DFT results

| compound | symmetry | system | functional | remark | result |
|---|---|---|---|---|---|
| ordered Ba0.5Ca0.5Ga2O4 | Imm2 | T/K = 300 | r²SCAN | - | lattice thermal conductivity κL in the a direction 2.6 W/m-K; κL,b 2.6 W/m-K; κ_lat (c axis) 2.8 W/m-K |
| AgZn2GaSe4 | I-42m | T/K = 300 | r²SCAN | - | κ_lat 3.2 W/m-K; lattice thermal conductivity without isotope scattering 3.2 W/m-K; phonon thermal conductivity κph in grains of size 100 nm 1.8 W/m-K; phonon thermal diffusivity 1.9 mm²/s; constant-volume heat capacity 1.66 MJ/(m³ K); heat-capacity-weighted mean anharmonic linewidth relative to frequency (%) 2.1 |
| SrMg3(P2O7)2 | P21/c | at 300 K | r²SCAN | - | κ_lat 3.5 W/m-K; lattice thermal conductivity without isotope scattering 3.5 W/m-K; phonon thermal conductivity κph in grains of size 100 nm 2.6 W/m-K; phonon thermal diffusivity 1.5 mm²/s; constant-volume heat capacity 2.33 MJ/(m³ K); heat-capacity-weighted mean anharmonic linewidth relative to frequency (%) 1.6 |
| RbVCl3 | P63/mmc | T/K = 300 | r2SCAN+U+rVV10 | - | κ_lat 1.3 W/m-K; lattice thermal conductivity without isotope scattering 1.3 W/m-K; phonon thermal conductivity κph in grains of size 100 nm 1.2 W/m-K; phonon thermal diffusivity 0.82 mm²/s; constant-volume heat capacity 1.55 MJ/(m³ K); heat-capacity-weighted mean anharmonic linewidth relative to frequency (%) 7.9 |
| orthorhombic Ni2Si | - | T/K = 600 | r²SCAN | metallic, and in good metals electrons carry most of the heat; by r2SCAN, their part is 40 W/(m K) at 300 K; the lattice part leaves out scattering by electrons, so may be too high | κ_lat 2.3 W/m-K; lattice thermal conductivity without isotope scattering 2.4 W/m-K; phonon thermal conductivity κph in grains of size 100 nm 2.1 W/m-K; phonon thermal diffusivity 0.62 mm²/s; constant-volume heat capacity 3.76 MJ/(m³ K); heat-capacity-weighted mean anharmonic linewidth relative to frequency (%) 5.2 |
| Ca4AsPO | I4mm | at 300 K | r²SCAN | - | κ_lat 2.1 W/m-K; lattice thermal conductivity without isotope scattering 2.1 W/m-K; phonon thermal conductivity κph in grains of size 100 nm 1.6 W/m-K; phonon thermal diffusivity 1.2 mm²/s; constant-volume heat capacity 1.70 MJ/(m³ K); heat-capacity-weighted mean anharmonic linewidth relative to frequency (%) 6.6 |
| K2NiP2 | Cmcm | at 300 K | r²SCAN | - | κ_lat 1.6 W/m-K; lattice thermal conductivity without isotope scattering 1.6 W/m-K; phonon thermal conductivity κph in grains of size 100 nm 1.3 W/m-K; phonon thermal diffusivity 1.0 mm²/s; constant-volume heat capacity 1.57 MJ/(m³ K); heat-capacity-weighted mean anharmonic linewidth relative to frequency (%) 2.8 |
| rhombohedral LaOF | - | T/K = 600 | r²SCAN | - | lattice thermal conductivity κL in the a direction 4.0 W/m-K; κL,b 4.0 W/m-K; κ_lat (c axis) 2.5 W/m-K |
| AcHICl | R3m | at 600 K | r2SCAN+rVV10 | - | lattice thermal conductivity κL in the a direction 2.7 W/m-K; κL,b 2.7 W/m-K; κ_lat (c axis) 0.45 W/m-K |
| ordered CaMgGe0.5Si0.5 | P4mm | T/K = 600 | r²SCAN | - | lattice thermal conductivity κL in the a direction 2.5 W/m-K; κL,b 2.5 W/m-K; κ_lat (c axis) 1.8 W/m-K |
| InSbS4 | P2/m | at 600 K | r2SCAN+rVV10 | - | κ_lat 3.7 W/m-K; lattice thermal conductivity without isotope scattering 3.7 W/m-K; phonon thermal conductivity κph in grains of size 100 nm 2.7 W/m-K; phonon thermal diffusivity 2.1 mm²/s; constant-volume heat capacity 1.76 MJ/(m³ K); heat-capacity-weighted mean anharmonic linewidth relative to frequency (%) 4.7 |
| pyrochlore Lu2Ge2O7 | Fd-3m | at 600 K | r²SCAN | - | κ_lat 2.5 W/m-K; lattice thermal conductivity without isotope scattering 2.5 W/m-K; phonon thermal conductivity κph in grains of size 100 nm 2.2 W/m-K; phonon thermal diffusivity 0.72 mm²/s; constant-volume heat capacity 3.54 MJ/(m³ K); heat-capacity-weighted mean anharmonic linewidth relative to frequency (%) 6.0 |